compound & symmetry & system & functional & remark & result \\
\hline
WRh$_{4}$ & #87 & at the lattice parameters of CrRh$_{4}$ & DFT-PBEsol & without LO-TO splitting & highest zone-center phonon 256 cm-1 \\
PtPd$_{6}$Ag & #225 & - & SevenNet-l3i5 (machine-learned potential) & - & lowest optical phonon at the zone centre (negative if imaginary) 74.41 cm⁻¹ \\